First-principles data

Q: What does r2SCAN give for Ag1 F1 Se1 Sr1 (P4/nmm)?
A: The K/μ is 2.06, the longitudinal speed of sound is 4.02 km/s, the vt is 2.18 km/s, the vm is 2.43 km/s, the θD is 266 K and the amorphous limit of the lattice thermal conductivity is 0.63 W m-1 K-1.

Task: estimate the r2SCAN result for Ca2RhPd3Ga4 (P-4m2) (remark: metallic, and in good metals electrons carry most of the heat).
Answer: K/μ 3.85, longitudinal speed of sound 4.42 km/s, vt 1.94 km/s, vm 2.19 km/s, θD 246 K and amorphous limit of the lattice thermal conductivity 0.66 W m-1 K-1